* otherwise H-terminated Si(110), reaction Ge2H5* → GeH* + GeH4(g) (elimination from an adsorbed fragment; the group's GeH3 leaves with one of its own H atoms) at two bonded surface atoms (Si-Ge2H5 and Si-H), slab model with a 1.25 nm² lateral cell: RPBE//r2SCAN+rVV10 (remark: not checked against measurements) activation barrier 1.47 eV, reverse barrier (from the adsorbed products) 0.26 eV, overall barrier (largest rise from any state to a later one, desorption included) 1.47 eV
* methylated amorphous SiO2 (a model of SiOCH), with 2.8 Si-CH3 and 1.4 OH per nm², reaction OH* + HCOOH → O2CH* + H2O, 1.45 nm² cell: r2SCAN+rVV10 (remark: this method missed its lab check on barriers; one patch of a glass that a learned potential made; the saddle covers only part of the step; the slab may have a lower form) activation barrier (from the adsorbed state) 0.93 eV, transition-state energy (relative to the separated reactants) 0.15 eV